We ran PBEsol on HSE06 geometries on molybdenum replacing aluminum in corundum (Al2O3) (charge -1, spin 1, about C3 symmetry, nucleus: O with 3 Al at 1.80 to 2.00 Å and 1 Mo at 2.12 Å, 2.12 Å from the atom with the most spin, mean of 3 alike) and found that its ¹⁷O isotropic hyperfine coupling constant is 1.61 MHz, its uniaxial hyperfine constant b of the oxygen-17 nucleus (A∥ = a + 2b) is -1.82 MHz, its ¹⁷O quadrupolar coupling constant CQ is 2.27 MHz and its net unpaired spin inside the atomic Voronoi polyhedron is 0.053 electrons.
When C on O's site next to a vacancy of O in HfO2 (space group Pca21) (charge +3, spin 1/2, on the O site with 3 Hf at a mean 2.10 Å and the O site with 4 Hf at a mean 2.18 Å, about C1 symmetry, nucleus: O with 4 Hf at 2.12 to 2.32 Å, 2.77 Å from the atom with the most spin) is calculated with DD-PBE0 on HSE06 geometries (remark: the electron may be partly the host's own), the ¹⁷O isotropic hyperfine coupling constant is -14.1 MHz, the uniaxial hyperfine constant b of the oxygen-17 nucleus (A∥ = a + 2b) is -4.92 MHz, the ¹⁷O quadrupolar coupling constant CQ is 0.91 MHz and the net unpaired spin inside the atomic Voronoi polyhedron is 0.035 electrons.